First-principles data

TlMn2S4 (P2/m, no. 10)
functional: HSEsol
remark: the magnetic order is undecided
maximum magnetic moment on an individual atom: 3.77 μB
μ_0M: 0.52 T
energy advantage of parallel spin alignment over the best alternative arrangement: 53 meV per magnetic atom

CaGd2O4 (Pnma, no. 62)
functional: r2SCAN meta-GGA
maximum magnetic moment on an individual atom: 6.85 μB
μ_0M: 0.00 T
energy advantage of parallel spin alignment over the best alternative arrangement: -4 meV per magnetic atom